harmonic transition-state theory on r2SCAN+rVV10//rev-vdW-DF2 predicts that the reaction Cu(hfac)(cod)* + H* → Cu(cod)* + Hhfac* on Al-terminated θ-CuAl2(001) (Hhfac: hexafluoroacetylacetone (enol), cod: 1,5-cyclooctadiene, hfac: hexafluoroacetylacetonate) (remark: the same calculation in rev-vdW-DF2 missed its lab check on barriers; the barrier may be far too high, as the path may not begin at the reactant's lowest pose; only an estimate, as no saddle converged) has a lg(k_rev/s⁻¹) at 300 °C, site-normalised, unit coverages of 0.9.
harmonic transition-state theory on RPBE//rev-vdW-DF2 predicts that the reaction Si3H8* + Cl* → SiH3SiH2SiH2* + HCl* on Si-terminated hexagonal MoSi2(10-11) (remark: a bond is so stretched that an adsorbate may be little more than its pieces; a lower path, on which other bonds change too, may exist) has a lg(k_rev/s⁻¹) at 300 °C, site-normalised, unit coverages of 1.5.
harmonic transition-state theory on r2SCAN+rVV10//rev-vdW-DF2 predicts that the elementary step SiH2I* + * → SiH2* + I* on Mo(111) (remark: the same calculation in rev-vdW-DF2 missed its lab check on barriers; no saddle, as the path falls straight to the products; a reactant or product has no intact minimum) has a lg(k_rev/s⁻¹) at 300 °C, site-normalised, unit coverages of -0.8.
harmonic transition-state theory on RPBE//rev-vdW-DF2 predicts that the reaction SiH2I2* → SiH2I* + I* on Si-terminated CoSi2(111) precovered with 16.1 Si per nm² (1.12 nm² cell) has a lg(k_rev/s⁻¹) at 300 °C, site-normalised, unit coverages of -0.5 and a log10 of the reactive uptake coefficient per gas-surface collision at T = 300 °C of -11.5.
harmonic transition-state theory on r2SCAN+rVV10//rev-vdW-DF2 gives adsorbed MoOCl4 + adsorbed Si → adsorbed MoOCl3 + adsorbed SiCl on Si-terminated Mo5Si3(110) (remark: the same calculation in rev-vdW-DF2 missed its lab check on barriers; a bond is so stretched that an adsorbate may be little more than its pieces) a lg(k_rev/s⁻¹) at 300 °C, site-normalised, unit coverages of -6.3.
harmonic transition-state theory on RPBE//rev-vdW-DF2 predicts that the reaction SiOCH(CH3)2* → CH3CH(CH3)O* + Si* on Si-terminated C54-TiSi2(111) (remark: the surface itself rearranges) has a lg(k_rev/s⁻¹) at 300 °C, site-normalised, unit coverages of 5.9.
harmonic transition-state theory on rev-vdW-DF2 gives the reaction P2* → 2 P* on Si-terminated TaSi2(10-12) (remark: this method missed its lab check on barriers) a lg(k_rev/s⁻¹) at 300 °C, site-normalised, unit coverages of 6.7.
harmonic transition-state theory on r2SCAN+rVV10//rev-vdW-DF2 predicts that the surface step NH3* + O* → NH2* + OH* on an Ru(0001) slab carrying 7.9 preadsorbed O atoms per nm² (1.02 nm² cell) (remark: the same calculation in rev-vdW-DF2 missed its lab check on clean surfaces' barriers; no saddle was found on the path) has a lg(k_rev/s⁻¹) at 300 °C, site-normalised, unit coverages of 10.0.